Computed values

(41-53) twin interface in WC with the WC-type structure; RPBE (remark: not checked against measurements); grain boundary energy per unit area 3.747 J/m2
Pt2CdZn (P4/mmm), (001) top surface, current in that plane and perpendicular to [100], single crystal with fully diffuse surfaces; r2SCAN + a Boltzmann size-effect model (remark: not checked against measurements; its bulk resistivity comes from a calculation that missed its lab check); electrical resistivity as a 5 nm thin film at 295 K 19.6 μΩ·cm; electrical resistivity as a 10 nm thin film at 295 K 12.4 μΩ·cm; electrical resistivity as a 20 nm thin film at 295 K 8.25 μΩ·cm
Rh5Ga2As (Pbam, no. 55), relaxed using the r2SCAN functional, c the shortest axis and b the longest; r²SCAN; ρλ along the a axis at constant λ 19.1 ×10⁻¹⁶ Ω m²; ρλ along the b axis at constant λ 21.2 ×10⁻¹⁶ Ω m²; resistivity–mean free path product for transport along c, constant-λ approximation 14.3 ×10⁻¹⁶ Ω m²; resistivity-mean free path product ρλ in the constant-λ approximation (from the orientationally averaged conductivity) 17.7 ×10⁻¹⁶ Ω m²
a free-standing (110) film of 8 cation layers cut from monoclinic (P21/c) HfO2, at -1.5% biaxial strain, bare; HSE06 on r2SCAN+rVV10 geometries (remark: this method missed its lab check; the k-mesh can miss a band edge); mean bulk-based ionization potential (IP) of the top and bottom surfaces 6.98 eV
N2H4 adsorbed on Ni(111); rev-vdW-DF2; ΔZPE_ads 0.07 eV; net Bader charge of the adsorbate 0.16 e; ΔΦ upon adsorption (1 adsorbate per 0.85 nm²) -1.70 eV; largest harmonic frequency of the adsorbed species 3359 cm⁻¹
β-Ga2O3 (C2/m), C on O's site next to Mg on Ga's site, in its lowest form at each charge; HSE (remark: the pair may not be bound; its two charges lie on unlike sites or axes; not checked against measurements); (-1/-2) defect level above the top of the valence band 3.81 eV; pressure coefficient of the (-1/-2) charge transition level with respect to the valence band edge 29 meV/GPa; d(EC − ET)/dp, -1/-2 level 18 meV/GPa
cubic AlAs, substitutional copper on the aluminum site (CuAl), 1×10²⁰ cm⁻³ of defects in the -2 charge state, neglecting phonon-carrier scattering; PBEsol (partly with r2SCAN force constants) + T-matrix and Boltzmann transport (remark: the same calculation in r2SCAN missed its lab check on dopants that give free carriers; the defect's scattering is probably a little low); lattice contribution to thermal conductivity at 300 K including boundary scattering with Lb = 20 nm 6.14 W m-1 K-1; lattice contribution to thermal conductivity at 300 K including boundary scattering with Lb = 100 nm 12.7 W m-1 K-1; lattice contribution to thermal conductivity at 300 K including boundary scattering with Lb = 1000 nm 24.0 W m-1 K-1
gas-phase dissociative ionization e⁻ + GeF4(NMe3) → GeF4⁺ + NMe3 + 2 e⁻; r2SCAN-D4//ωB97X-D3(BJ) (remark: not checked against measurements); 0 K thermochemical limit for the reaction 15.33 eV
Mo(110)-(2×1) with 0.5 ML of O in threefold hollow sites, intact adsorbed NO, coverage = 0.89/nm2; r2SCAN on r2SCAN+rVV10 geometries (remark: a bond of the surface opens); work function Φ of the adsorbate/substrate system 5.44 eV
TiC (Fm-3m, no. 225), 1/2[1-10](110) slip, normal strain of +3% across the plane (positive = tensile), σ⊥ held at the resulting value and its work included; LDA on r2SCAN geometries (remark: not checked against measurements); unstable stacking energy, atoms relaxed only perpendicular to the fault plane 2136 mJ/m²
the gas-phase dissociative electron attachment e⁻ + Al(tBu)2 → Al(tBu) + tBu⁻; B2GP-PLYP-D3(BJ)//ωB97X-D3(BJ) (remark: not checked against measurements); 0 K thermochemical limit for the reaction 1.47 eV
N on O's site in amorphous Ga-Zn oxide (Ga:Zn = 1:5), at an O site originally bonded to Ga at 1.80 Å, Zn at 1.89 Å, Zn at 1.98 Å; HSE (remark: a learned potential made the glass; not checked against measurements, and a related check on crystals missed; the RPA puts such levels lower in energy; one site in one model); (+1/-1) defect level below the bottom of the conduction band 0.85 eV
amorphous In-Ga-O with In:Ga = 1:1, O atom (bonded to 2 In and 1 Ga; 2.93 Å from the defect) at an O vacancy (charge 0; the missing O was bonded to 3 In and 1 Ga; nearest metals Ga at 1.7 Å, In at 2.0 Å, In at 2.5 Å, In at 2.7 Å and In at 3.2 Å); r²SCAN (remark: not checked against measurements; a learned potential made the glass; it may ionize in a larger cell; with the core hole its sign may differ); initial-state ΔBE(O 1s) vs. the O mean in the defect-free film -0.04 eV; O 1s binding energy shift in the initial-state approximation, relative to the same atom without the defect 0.12 eV
InGaZnO4 with an amorphous structure, Ga atom (neighbours O at 1.82, 1.87 and 1.91 Å; H at 1.57 Å; nearest metal In at 2.91 Å; 1.57 Å from the defect) at interstitial H (charge -1; as H on metal; nearest metals Ga at 1.6 Å, In at 2.1 Å, In at 2.7 Å, Zn at 3.3 Å and In at 3.4 Å); LAK ΔSCF on r2SCAN geometries (remark: not checked against measurements; a learned potential made the glass; usually not the lowest form at this charge; without the cell's charged background, about 0.2 eV higher per unit of positive charge); core-electron binding energy shift ΔCEBE of Ga 2p from the Ga mean in the defect-free film -0.40 eV
gas-phase reaction CH3CH(CH3)NC(CH3)NC(CH3)CH3 → CH3CHNC(CH3)NC(CH3)CH3 + CH3; r2SCAN-D4//PBE0-D3(BJ) (remark: not checked against measurements); enthalpy of reaction at 298 K 264.7 kJ/mol
Ru2Al3 (I4/mmm, no. 139), off-center O on the Ru site; RPBE (remark: not checked against measurements); formation energy relative to the most stable O site in the extreme Ru-rich limit, where a native defect has zero formation energy 0.52 eV; formation energy relative to the most stable O site in the extreme Al-rich limit, where a native defect has zero formation energy 0.00 eV; defect formation energy relative to the lowest-energy O site, with chemical potentials halfway between their extremes 0.00 eV